Calculated properties

amorphous TiO<sub>2</sub> surface bearing 4.1 OH groups per nm², tricarbonyl(trimethylenemethane)ruthenium adsorbed on a full inhibitor layer of acetic acid (bound by AcOH + OH* → C2H3O2* + H2O; 4.1 per nm²), supercell area of 1.46 nm² by transition-state theory on ωB97M-V//r²SCAN+rVV10 (remark: not checked against measurements; one patch of a glass that a learned potential made; with estimated vibrations) => molecular desorption activation energy from the local Arrhenius slope at 250 °C 0.74 eV, log10 of the rate coefficient for molecular desorption in s⁻¹ at 150 °C 8.8, log10 of the rate coefficient for molecular desorption in s⁻¹ at 250 °C 10.5, log10 of the rate coefficient for molecular desorption in s⁻¹ at 350 °C 11.6